compound; symmetry; case; theory; electronic density of states near the Fermi level (within about 0.2 eV) [states/eV per atom]
TiSi; Cmcm, #63; (010) surface, film 14.0 angstroms in thickness; GGA-PBEsol; 0.787